DFT results

Within r2SCAN, BaCo2Ge2(103) (No. 139) (outermost layer Co, subsurface Ge) is found to have a vertical relaxation of surface cobalt (negative towards the centre of the slab) of -0.71 Å.
Within HSE06, the (100) surface of MnHP2O7 (P21/c) (ending in Mn over half a plane of O, half a plane of O and PO, from the bulk band edges) is found to have a valence band maximum below the vacuum level of 8.72 eV.
Within r2SCAN, the (001) surface of NdBi2O4Cl (P4/mmm) (ending in half a plane of Cl over Bi) is found to have a specific surface energy of 0.38 J m-2.
Within RPA+ on HSE06's orbitals, Ar migration by the interstitial mechanism in InP (zinc-blende, charge 0) is found to have a barrier to long-range migration in 3D of 1.04 eV.
Within r2SCAN, TiP-type HfP(0001) (outermost layer half a layer of P, subsurface Hf) is found to have an azimuthally averaged tensile surface stress of 1.4 N/m.
beta-K2SO4-type Ba2SiO4(101) (outermost layer 2 O, subsurface Ba, from the bulk band edges) was studied in r2SCAN, where its E_vac − E_CBM equals -0.28 eV.
Within DD-RSH-CAM, a missing O atom in PtO2 (No. 186) (site 2a: 0 0 0.11) is found to have a (−1/0) defect level above the top of the valence band of 2.34 eV, a (−1/0) defect level below the bottom of the conduction band of 1.24 eV, a (−2/−1) defect level above the top of the valence band of 3.20 eV and a (−2/−1) defect level below the bottom of the conduction band of 0.38 eV.
A Pr-for-Zn substitution in tetragonal Zn2TiO4 (multiplicity 4, Wyckoff letter c, fractional position 0.25, 0.25, 0.62) was studied in r2SCAN with HSE06 band edges (remark: further charges may be stable), where its zero-phonon line (ZPL) for hole capture at q = 0 equals 3.67 eV, its lattice reorganization energy λ (h⁺ capture, initial q = 0) equals 0.77 eV, its ⟨ħω⟩ (h⁺ capture, initial q = 0) equals 68 meV, its lower bound to the Huang-Rhys S factor for hole capture at a centre in charge state 0 equals 11.2, its classical barrier for nonradiative hole capture in charge state 0 equals 2.73 eV and its emission peak energy for radiative hole capture in charge state 0 equals 2.90 eV.